amorphous In-Ga-Zn oxide (In:Ga:Zn = 2:1:3), Zn atom (bonded to 4 O; 3.78 Å from the defect) at an O vacancy holding two H (charge 0; as two H on metals; the missing O was bonded to 3 In and 1 Zn; nearest metals In at 2.0 Å, Zn at 2.3 Å, In at 2.5 Å, In at 2.5 Å and Zn at 2.6 Å)
functional: HSE06 on r2SCAN geometries
remark: such values missed their lab check; a learned potential made the glass
⁶⁷Zn quadrupolar coupling constant C_Q: -17.7 MHz